Pb$_{2}$ZnPtO$_{6}$ [R3], 74% unlike-species pairs, R3 ordering by r²SCAN (remark: doubtful: it includes the strain energy of another functional's geometry) → energy measured from that of the R3 ordering with an unlike-pair fraction of 68% -17.88 meV/atom